Calculated properties

We ran HSE06 on C on Ga's site next to a vacancy of Ga in wurtzite GaN (P63mc) and found that its total magnetic moment in charge state 0 is 2 Bohr magnetons, its total magnetic moment in charge state -1 is 1 Bohr magnetons and its total magnetic moment in charge state -2 is 0 Bohr magnetons.